When Ge substituting for Al (next to 8 Al, 1 Ti and 3 W) in TiWAl6 (space group C2/m) (1 in 18) is calculated with PBE, the lattice constant a is 9.270 Å, the lattice constant b is 3.823 Å, the lattice constant c is 7.663 Å, the mean distance from the doped site to its 12 nearest neighbours is 2.815 Å and the change in volume per atom is 0.097 %.
When Bi2MnTe4 (space group R-3m, no. 166) is calculated with LDA (remark: doubtful: the gap is so narrow that the bands may be inverted), the hole mass (harmonic mean over directions) is 0.064 m_e.
We ran LDA on the SnSi5C6(10-10) surface (space group P31m, no. 157) (14.3 Å slab) and found that its ionization potential is 5.94 eV.
We ran PBEsol+D3 on antifluorite Li2Se (space group Fm-3m) and found that its calculated band gap is 3.02 eV.
We ran LDA on Bi incorporated on the Te sublattice (Bi_Te) (site 1 of 2) in Y4SeSTe4 (space group Imm2, no. 44) (1 of 12 replaced) (remark: doubtful: it relaxed to a cell whose proportions differ from the given one's by over 8%) and found that its net spin moment of the cell is 0.557 μB and its largest spin moment on one atom is 0.115 μB.
When Si3Ge3N8 (space group Pm, no. 6) is calculated with PET-OMat-S (machine-learned potential), the volume is 11.6 Å³ per atom.
We ran PBE on a neutral Ag interstitial (Ag_i) in hexagonal close-packed Ag (cell size N_atoms = 36) (remark: doubtful) and found that its density of states within about 0.4 eV of the Fermi level is 0.248 states/eV per atom.
When the CdSb2(100) surface (space group Pna21, no. 33) (5.7 Å slab) is calculated with PBE+D3(BJ), the electron affinity is 3.36 eV.
We ran PBE on the MoTi(100) surface (space group Cmmm, no. 65) (4.8 Å slab) and found that its surface energy is 2.43 J/m².
When a sheet of Sn2SiGeS8 is calculated with LDA, the electron affinity is 6.01 eV.
When a two-dimensional structure of alpha-GeS (1L) is calculated with MACE-MPA-0 (machine-learned potential) (remark: doubtful: it includes the strain energy of another functional's geometry), the formation energy is -0.24 eV per atom.
We ran PBE on the (110) surface of TaW (space group Pm-3m) (13.8 Å film) and found that its work function is 4.74 eV.
When the (100) surface of SrSi (space group Cmcm) (7.1 Å film) is calculated with rev-vdW-DF2, the work function is 3.51 eV.
We ran PBE on a neutral Zr vacancy (site 1 of 2) in Hf2Zr3N5 (space group C2/m) (30-atom cell) and found that its density of states within about 0.4 eV of the Fermi level is 0.249 states/eV per atom.
We ran r2SCAN on the neutral Ga vacancy (V_Ga) (site 1 of 2) in GaScN2 (space group Imma, no. 74) (32 atoms per supercell, pure elements as reference) and found that its formation energy is 6.16 eV.
We ran PBE on a (001) film of Mo2Fe (about 13 Å thick ({110} on the underlying cubic axes), with Re for the outermost Mo) and found that its work function is 5.26 eV.
We ran PBEsol on OsPt4 (space group R-3m) and found that its density of states within about 0.2 eV of the Fermi level is 1.206 states/eV per atom.
We ran PBEsol on ThHfPd6 (space group P63/mmc) and found that its density of states within about 0.4 eV of the Fermi level is 0.254 states/eV per atom and its energy of mixing from ThPd3 and HfPd3 in the P63/mmc structure is 31.14 meV/atom.
We ran LDA on the (110) surface of Fe2CoPd (space group P4/mmm) (5.8 Å film) and found that its density of states within about 0.2 eV of the Fermi level is 0.766 states/eV per atom, its spin polarisation near the Fermi level is -59.44 % and its largest spin moment on one atom is 3.016 μB.
When a neutral Al vacancy in InAlS3 (space group R3c) (30-atom cell, from the pure elements) is calculated with PET-OMAD-S+D3(BJ) (machine-learned potential), the formation energy is 5.75 eV.
When the 2H-AlP(10-10) surface (6.7 Å slab) is calculated with r2SCAN, the electron affinity is 3.80 eV.
When NbTiO4 (space group Cmmm) is calculated with PBE, the volume is 11.3 Å³ per atom.
When the neutral Pb vacancy (V_Pb) in Pb3SiGe2C6 (space group P31m, no. 157) (36 atoms per supercell, pure elements as reference) is calculated with PBE, the formation energy is 3.56 eV.
We ran PBE+D3(BJ) on a sheet of BiSbSe2Te (space group C2/m) (2 layers) and found that its electron affinity is 4.73 eV.
When the Ni2GeSi(100) surface (space group Pmn21, no. 31) (10.1 Å slab) is calculated with PBE, the work function is 4.71 eV.
We ran PBE on NaCl-type LiI and found that its calculated smallest direct gap is 4.251 eV. As measured, it has a band gap of 5.9 eV.
When Mg2Sr2Ba2P3Cl3 (space group Cm, no. 8) is calculated with PW91 (remark: doubtful: it includes the strain energy of another functional's geometry), the energy of mixing from Ba4Mg2P3Cl3 and Sr4Mg2P3Cl3 in the C2/m structure is 1.661 meV/atom.
When Cd5S3Se2 (space group R3m, no. 160) is calculated with revPBE+D3(BJ), the calculated widest gap near the Fermi level is 0.979 eV and the calculated gap between filled and empty levels is 0.979 eV.
We ran PBEsol on InAlSc3N5 (space group Imm2, no. 44) and found that its volume is 11.0 Å³ per atom.
We ran PBE on Cd substituting for Al in ScAlN2 (space group P3m1) (11.1% Cd) and found that its net spin moment of the cell is 0.999 μB and its largest spin moment on one atom is 0.184 μB.
When MoCrW4N6 (space group P1, no. 1) is calculated with PBE, the volume is 10.1 Å³ per atom.
When GaInSe2 (space group P-3m1, no. 164) is calculated with r2SCAN+D3(BJ)+SOC, the mean electron effective mass is 0.12 electron masses.